{"compound": "YGa2", "space_group": "P6/mmm", "method": "r2SCAN", "bulk modulus B [GPa]": 82}
{"compound": "Rh2CoAl", "space_group": "P3m1", "method": "MACE-MPA-0 (machine-learned potential)", "bulk modulus B [GPa]": 181}
{"compound": "Ta2W2Mo", "space_group": "R-3m", "method": "EAM (force field)", "bulk modulus B [GPa]": 250}
{"compound": "Li2BaSrP2", "space_group": "C2/m", "method": "SevenNet-0 (machine-learned potential)", "bulk modulus B [GPa]": 47}
{"compound": "Li2YLuF8", "space_group": "I-4", "method": "PBEsol", "bulk modulus B [GPa]": 88}
{"compound": "SnSi8C", "space_group": "Cm", "method": "MACE-MPA-0 (machine-learned potential)", "bulk modulus B [GPa]": 70}
{"compound": "BaCaZn2Sn2", "space_group": "P-3m1", "method": "PET-MAD-S 1.6 (machine-learned potential)", "remark": "doubtful: it relaxed to a cell whose proportions differ from the given one's by over 8%", "bulk modulus B [GPa]": 41}
{"compound": "CuGe3As4", "space_group": "Pmn21", "method": "PBEsol", "bulk modulus B [GPa]": 66}